With HISS, we obtain for an atomically thin sheet of CaBi2S4 (R-3m) (2 monolayers) an electron affinity of 4.7 eV.
Calculations on Hf-site Ta in CuBiHfS4 (Imma) (1 of 4 replaced) with r2SCAN+D3(BJ)-ATM (remark: doubtful) yield a net magnetic moment of the simulation cell (spin only) of 0.111 μ_B and a largest atomic spin magnetic moment of 0.066 μ_B.
With HISS, we obtain for O-site H (site 3 of 9) in Cu3Mo2O9 (P-1) (1 of 18 replaced) (remark: doubtful) a computed widest band gap in the vicinity of the Fermi level of 1.484 eV.
With TM, we obtain for Ca2Ru2O7 (I41/amd) an electronic density of states near the Fermi level (within about 0.4 eV) of 0.678 states/eV per atom.
With optPBE-vdW, we obtain for BaSr2Fe2Si4O14 (C2) a net magnetic moment μ of 0.3 μ_B/atom.
Calculations on neutral Mo on the Hf site (8-fold site) in Hf4MoPd3 (P4/mmm) (calculated in a cell of 32 atoms) with LDA yield an electronic density of states near the Fermi level (within about 0.4 eV) of 0.866 states/eV per atom.
Calculations on GaAl4BN6 (P3) with DD-r2SCANH yield a computed widest band gap in the vicinity of the Fermi level of 6.229 eV and a computed E_LUMO − E_HOMO of 6.229 eV.
With HSE06, we obtain for the MgRh4Ge6(001) surface (I-42m) (4.5 Å slab) (remark: doubtful: it includes the strain energy of another functional's geometry) a surface energy per unit area of 1.4 J/m².
Calculations on a neutral S interstitial in Cu3PS4 (P-43m) (32-atom cell, from the pure elements) with r2SCAN yield a formation enthalpy of 2.2 eV.
Calculations on Mo4S2TeSe5 (Pm) with rVV10 yield an incompressibility of 49 GPa.
With r2SCAN, we obtain for CsMnBr3 (P6_3/mmc) (remark: not the ground state) a VRH shear modulus G of 6.13 GPa, a VRH-averaged elastic modulus E of 16.18 GPa, a single-crystal elastic constant C11 of 27.14 GPa, a single-crystal elastic constant C12 of 9.21 GPa, a single-crystal elastic constant C13 of 5.37 GPa and a single-crystal elastic constant C33 of 41.85 GPa. In experiments on it, the C33 is 39.3 GPa (single crystal, 298 K, ultrasonic phase comparison).
With BLYP, we obtain for Se-site Br in ordered GeSe0.25Te0.75 (Cm) (1 of 4 replaced) a computed widest band gap in the vicinity of the Fermi level of 0.631 eV and a computed E_LUMO − E_HOMO of 0.000 eV.
Calculations on Bi substituting for S in GdSF (P4/nmm) (1 in 8) with PBEsol yield a lattice parameter along the a axis of 3.832 Å, a lattice parameter c of 6.947 Å, a mean dopant–neighbour distance over the 13 closest atoms of 3.167 Å and a per-atom volume change ΔV/V_0 of 4.270 %.
With r2SCAN, we obtain for the HfAgZn(001) surface (P4/nmm) (10.7 Å slab) a vacuum work function of 4.3 eV.
With PBEsol, we obtain for Ti-site Gd in columbite TiO2 (1 of 8 replaced) a substitution energy of 1.9 eV.
Calculations on Y2ScTi3Pt3 (Amm2) with HSE06 (remark: doubtful: it includes the strain energy of another functional's geometry) yield an alloy formation enthalpy from the P-62m parent compounds ScTiPt and YTiPt of 4.217 meV per atom.